Calculated properties

* ZrO₂ with the monoclinic P21/c structure, Gd acceptors on 6.25% of the cation sublattice, O-site vacancies (1.56%) providing charge compensation, unstressed, disorder represented by a single Zr₃₀Gd₂O₆₃ quasirandom cell: HSE06 on r2SCAN+rVV10 geometries (remark: not checked against measurements; 4f levels left out) highest occupied electronic level measured from that of the polar Pca2_1 structure, with energies lined up at the anions 0.01 eV, CBO with respect to the polar Pca21 phase, aligned at the anions 0.15 eV
* wurtzite GaN with Lu on 16.7% of the cation sites, (0001) film at +1% biaxial strain, one quasi-random Ga40Lu8N48 cell, lowest unconstrained path found for polarization reversal in 48 formula units: HSE06 on r2SCAN+rVV10 geometries calculated E_gap (at the transition state) 2.92 eV